Compound & Symmetry & Functional & Average electron effective mass [m_0] \\
\hline
C15H19CoO & P-1 & r²SCAN+rVV10 & 13.00 \\
C₈H₂₀N₂O₉ & C2/c & r²SCAN+rVV10 & 15.00 \\
SrZrCl₆ & R-3 & r²SCAN+rVV10 & 4.90 \\
YSc₃Te₆ & P2₁/m & r²SCAN+rVV10 & 0.93 \\
LiAu(IO₃)₄ & P-1 & r²SCAN+rVV10 & 4.40 \\
K3ScCr2Se6 & C2/m & r2SCAN meta-GGA & 1.90 \\
bismuth cobaltate & Pnma & r²SCAN+U & 7.10 \\
K2LiOCl & P4/mmm & r2SCAN meta-GGA & 0.48 \\